DFT results

r²SCAN predicts that BaMg3Ga [P21/m] has a Drude plasma energy ħΩ_p of 3.05 eV, a Fermi-surface rms average of v_F of 4.29 ×10⁵ m/s, a ρλ of 25.2 ×10⁻¹⁶ Ω m², a ħω_p,min of 2.01 eV, a maximum plasma energy ħω_p of 3.77 eV and a ρλ product along the best axis of 17.5 ×10⁻¹⁶ Ω m².
r²SCAN predicts that ZrAlSb2 [#38] has a calculated band gap including spin-orbit coupling of 0.00 eV.